## calcium lead tungsten oxide (Ca2PbWO6) (space group C2/m)
PBEsol results
m_h* (harmonic average over directions): 0.559 m₀
G_Hill: 35.89 GPa
Hill-averaged Young's modulus: 97.16 GPa
frequency of the highest optical mode at Γ in the computed cell: 775.5 cm-1
Poisson's ratio (Hill): 0.353
polycrystalline P-wave velocity: 4.865 km s⁻¹

## Y3NO3 (space group R-3m)
r²SCAN results
m_h* (harmonic average over directions): 0.974 m₀

## ZrRuTe (space group F-43m)
AM05 results
m_h* (harmonic average over directions): 0.725 m₀

## BaSe3 (space group P4/mbm)
PBEsol results
m_h* (harmonic average over directions): 0.560 m₀
G_Hill: 29.87 GPa
Hill-averaged Young's modulus: 74.14 GPa
energy relative to the P-421m phase: 37.41 meV per atom
Poisson's ratio (Hill): 0.241

## Sb4O2S2TeSe (space group Cm)
rVV10 results
m_h* (harmonic average over directions): 0.447 m₀
G_Hill: 14.72 GPa
Hill-averaged Young's modulus: 37.46 GPa
frequency of the highest optical mode at Γ in the computed cell: 540.4 cm-1
mixing enthalpy with respect to C2/m Sb2OSSe and C2/m Sb2OSTe: 3.123 meV per atom
Poisson's ratio (Hill): 0.273

## KNa2Ag3SbP (space group R3m)
r²SCAN+D4 results
m_h* (harmonic average over directions): 0.298 m₀

## ordered K0.5Li0.5TaO3 (space group Fm-3m)
optPBE-vdW results
remark: doubtful
m_h* (harmonic average over directions): 1.621 m₀

## Y2InTaO7 (space group Ama2)
LDA results
m_h* (harmonic average over directions): 2.178 m₀

## potassium gold selenide (KAuSe) (space group Cmcm)
LDA results
m_h* (harmonic average over directions): 0.643 m₀

## AlGa3S6 (space group P1)
PBEsol results
remark: doubtful
m_h* (harmonic average over directions): 0.786 m₀

## indium scandium molybdenum oxide (InScMo2O8) (space group P-3m1)
PBEsol results
m_h* (harmonic average over directions): 1.385 m₀
G_Hill: 17.29 GPa
Hill-averaged Young's modulus: 44.99 GPa
C11: 90.15 GPa
C12: 44.53 GPa

## beryllium zinc sulfide (BeZnS2) (space group P-4m2)
rSCAN results
m_h* (harmonic average over directions): 0.462 m₀

## potassium strontium bismuth iodide (KSrBiI6) (space group P312)
r²SCAN results
remark: doubtful
m_h* (harmonic average over directions): 2.278 m₀

## barium lead telluride (BaPb2Te3) (space group P-3m1)
PBEsol results
m_h* (harmonic average over directions): 0.264 m₀
G_Hill: 21.73 GPa
Hill-averaged Young's modulus: 55.12 GPa
C11: 66.46 GPa
C12: 18.45 GPa

## ordered SrS0.25Se0.75 (space group Cmmm)
PBEsol results
m_h* (harmonic average over directions): 0.425 m₀
G_Hill: 30.46 GPa
Hill-averaged Young's modulus: 75.20 GPa
Poisson's ratio (Hill): 0.234
polycrystalline P-wave velocity: 4.445 km s⁻¹

## magnesium cadmium hafnium oxide (MgCd5HfO8) (space group Immm)
HLE16 results
remark: doubtful
m_h* (harmonic average over directions): 1.156 m₀